DFT results

Sr₂ZnAsSb (Cmc2₁, orthorhombic); PBEsol; volume: 29.1 Å³ per atom
HfZrH₄S₄ (C2/m, monoclinic); LDA; volume: 17.3 Å³ per atom
MnFe2Al3 (P2/m); PBEsol; volume: 11.9 Å³ per atom
Sc₅RhAu₄ (P4/mmm, tetragonal); PBEsol; volume: 18.4 Å³ per atom